Simulation summary

## La2Pt6Ga in C2/m
r²SCAN results
second-order elastic constant C44: 30.8 GPa
second-order elastic constant C55: 40.8 GPa
second-order elastic constant C66: 64.5 GPa
second-order elastic constant C15: 5.9 GPa
second-order elastic constant C25: -7.0 GPa
second-order elastic constant C35: 9.4 GPa